Calculated properties

[DFT (PBEsol)] aluminium diboride (space group P6/mmm): lattice constant a = 3.001 Å, lattice constant c = 3.259 Å, density = 3.174 g/cm³, mean distance to the nearest neighbour = 1.948 Å, shortest distance between two atoms = 1.733 Å; vs measured: a = 3.01, c = 3.26 Å (AlB2 type), density 3.19 g/cm³ (298 K)
[HSE03] TiSnO4 (space group I-4m2): theoretical band gap = 3.63 eV